DFT results

## clean (0001) surface of ruthenium, reaction Ru(chd)(CO)3 → C9H7O3Ru* + H* (by C-H scission; Ru(chd)(CO)3 = tricarbonyl(1,3-cyclohexadiene)ruthenium) at a full inhibitor layer of 3-hexyne (bound by hexyne → C6H9* + ½ H2; 3.2 per nm²), 1.57 nm² cell, gas at 10 Pa
transition-state theory on rev-vdW-DF2//r2SCAN+rVV10 results
remark: not checked against measurements; a product has no bond to the surface, and might desorb; an unconfirmed saddle; assumes that the H is carried off; the inhibitors move aside, over an unknown barrier; with estimated vibrations
log10 of the net rate per site in s⁻¹ at 150 °C, ignoring competing reactions: -23.3
log10 of the net rate per site in s⁻¹ at 250 °C, ignoring competing reactions: -19.6
log10 of the net rate per site in s⁻¹ at 350 °C, ignoring competing reactions: -17.1

## clean (110) surface of tungsten, reaction BuPO3H2 → C4H10O3P* + H* (by C-H scission; BuPO3H2 = butylphosphonic acid), 1.13 nm² cell, gas at 10 Pa
transition-state theory on rev-vdW-DF2//r2SCAN+rVV10 results
remark: this method missed its lab check on sticking probabilities; assumes that the H is carried off; with estimated vibrations
log10 of the net rate per site in s⁻¹ at 150 °C, ignoring competing reactions: 4.3
log10 of the net rate per site in s⁻¹ at 250 °C, ignoring competing reactions: 4.3
log10 of the net rate per site in s⁻¹ at 350 °C, ignoring competing reactions: 4.2
log10 of the net rate per site in s⁻¹ at 450 °C, ignoring competing reactions: 4.1

## bare TiN(100) slab, reaction [C6H5N]H* + MoF6 → [C6H5N]MoF5* + HF at a full inhibitor layer of aniline (bound by aniline → C6H6N* + ½ H2; 4.5 per nm²), less one molecule per cell,, 1.78 nm² cell, gas at 10 Pa
transition-state theory on optB88-vdW//r2SCAN+rVV10 results
remark: not checked against measurements; from a constrained structure, not a true saddle; the adsorbed precursor is ionized, so this holds only at about one per cell; the top may be a constrained point on the way into the layer; with estimated vibrations
log10 of the net rate per site in s⁻¹ at 250 °C, ignoring competing reactions: 4.2
log10 of the net rate per site in s⁻¹ at 400 °C, ignoring competing reactions: 4.1
log10 of the net rate per site in s⁻¹ at 550 °C, ignoring competing reactions: 4.1

## methylated amorphous SiO2 with 2.8 Si-CH3/nm² and 1.4 OH/nm² (model of SiOCH), reaction O-[C6H15Si]* + Ru(EtCp)2 → O-Ru(EtCp)* + [C6H15Si]EtCp (Ru(EtCp)2 = bis(ethylcyclopentadienyl)ruthenium) at a full inhibitor layer of butyl(dimethylamino)dimethylsilane (bound by SiMe2(nBu)(NMe2) + H* → SiC6H15* + C2H7N; 0.7 per nm²), 1.45 nm² cell, gas at 10 Pa
transition-state theory on optB88-vdW//r2SCAN+rVV10 results
remark: not checked against measurements; a higher saddle may lie on the way; from a constrained structure, not a true saddle; one patch of a glass that a learned potential made; the slab may have a lower form; with estimated vibrations
log10 of the net rate per site in s⁻¹ at 150 °C, ignoring competing reactions: -37.0
log10 of the net rate per site in s⁻¹ at 250 °C, ignoring competing reactions: -29.1
log10 of the net rate per site in s⁻¹ at 350 °C, ignoring competing reactions: -24.0

## a-Si3N4 with 4.3 NH2/nm² and 4.3 NH/nm², reaction C5H9O2* + H2O → tBuCOOH + OH* at a full inhibitor layer of pivalic acid (bound by tBuCOOH + NH2* → C5H9O2* + NH3; 3.4 per nm²), 1.16 nm² cell, gas at 10 Pa
transition-state theory on rev-vdW-DF2//r2SCAN+rVV10 results
remark: r2SCAN+rVV10 missed its lab check on layers' densities and losses; a higher saddle may lie on the way; its edge-sharing tetrahedra may be unusually reactive; one patch of a glass that a learned potential made; the loss may only thin the layer; the slab has a lower form
log10 of the net rate per site in s⁻¹ at 150 °C, ignoring competing reactions: -8.0
log10 of the net rate per site in s⁻¹ at 250 °C, ignoring competing reactions: -6.6
log10 of the net rate per site in s⁻¹ at 350 °C, ignoring competing reactions: -5.6
log10 of the net rate per site in s⁻¹ at 450 °C, ignoring competing reactions: -4.8

## a-HfO2 with an OH site density of 6.7 sites/nm², reaction O-H* + Hf(NEtMe)4 → O-Hf(NEtMe)3* + HNEtMe (Hf(NEtMe)4 = tetrakis(ethylmethylamido)hafnium) at a full inhibitor layer of acetylacetone (enol) (bound by Hacac + OH* → C5H7O2* + H2O; 3.3 per nm²), 1.19 nm² cell, gas at 10 Pa
transition-state theory on optB88-vdW//r2SCAN+rVV10 results
remark: not checked against measurements; a surface atom is drawn up, over an unknown barrier; an unconfirmed saddle; crowded by its periodic images; one patch of a glass that a learned potential made; with estimated vibrations
log10 of the net rate per site in s⁻¹ at 150 °C, ignoring competing reactions: -18.1
log10 of the net rate per site in s⁻¹ at 250 °C, ignoring competing reactions: -16.0
log10 of the net rate per site in s⁻¹ at 350 °C, ignoring competing reactions: -14.6

## bare Mo(110), reaction MoO2Cl2 → MoO2Cl* + Cl* at a full inhibitor layer of isopropanol (bound by iPrOH → C3H7O* + ½ H2; 3.9 per nm²), less one molecule per cell,, 1.54 nm² cell, gas at 10 Pa
transition-state theory on rev-vdW-DF2//r2SCAN+rVV10 results
remark: not checked against measurements; an upper limit; with estimated vibrations
log10 of the net rate per site in s⁻¹ at 250 °C, ignoring competing reactions: 4.2
log10 of the net rate per site in s⁻¹ at 400 °C, ignoring competing reactions: 4.2
log10 of the net rate per site in s⁻¹ at 550 °C, ignoring competing reactions: 4.1

## amorphous WO3 with 4.1 × 10¹⁴ OH/cm² (model of W native oxide), reaction O-H* + Ru(EtCp)2 → O-Ru(EtCp)* + EtCpH (Ru(EtCp)2 = bis(ethylcyclopentadienyl)ruthenium), 1.46 nm² cell, gas at 10 Pa
transition-state theory on HSE06-D3(BJ)//r2SCAN+rVV10 results
remark: r2SCAN+rVV10 missed its lab check on sticking probabilities; a lower path may exist; one patch of a glass that a learned potential made
log10 of the net rate per site in s⁻¹ at 150 °C, ignoring competing reactions: -5.5
log10 of the net rate per site in s⁻¹ at 250 °C, ignoring competing reactions: -3.4
log10 of the net rate per site in s⁻¹ at 350 °C, ignoring competing reactions: -2.2
log10 of the net rate per site in s⁻¹ at 450 °C, ignoring competing reactions: -1.4

## amorphous Al2O3 with 7.2 OH per nm², reaction [C6H5N]H* + Hf(NMe2)4 → [C6H5N]Hf(NMe2)3* + HNMe2 (Hf(NMe2)4 = tetrakis(dimethylamido)hafnium) at a full inhibitor layer of aniline (bound by aniline + OH* → C6H6N* + H2O; 4.5 per nm²), 1.11 nm² cell, gas at 10 Pa
transition-state theory on ωB97M-V//r2SCAN+rVV10 results
remark: not checked against measurements; from a constrained structure, not a true saddle; one patch of a glass that a learned potential made; the final products' energy is unknown; the slab has a lower form; with estimated vibrations
log10 of the net rate per site in s⁻¹ at 150 °C, ignoring competing reactions: -54.4
log10 of the net rate per site in s⁻¹ at 250 °C, ignoring competing reactions: -45.0
log10 of the net rate per site in s⁻¹ at 350 °C, ignoring competing reactions: -38.6